Calculated properties

compound  case  functional  remark  molecular adsorption energy (negative if bound) [eV]
amorphous SiO2 surface bearing 4.1 OH groups per nm²  MoCl5 adsorbed on a full inhibitor layer of phenylphosphonic acid (bound by PhPO3H2 + OH* → PC6H6O3* + H2O; 3.4 per nm²), less one molecule per cell,, cell footprint 1.45 nm²  HSE06-D3(BJ)//r2SCAN+rVV10  not checked against measurements; one patch of a glass that a learned potential made; the slab has a lower form  -1.92